We ran TASK on V_O near the a-Al₂O₃/bixbyite-In₂O₃(001) interface (a-Al₂O₃ side, 5.1 Å from interface 2, site with 3 Al nearest neighbors) (remark: one site in one model; one charge is only metastable; a nearby site is lower; a lower state of another sort isn't counted; the defect moves or rebonds away from this site; a lower structure may be missing; the same calculation in HSE06 missed its lab check) and found that its transition level above valence band of bixbyite In2O3 (+2/+1) is 4.06 eV and its transition level above valence band of bixbyite In2O3 (+2/0) is 3.61 eV.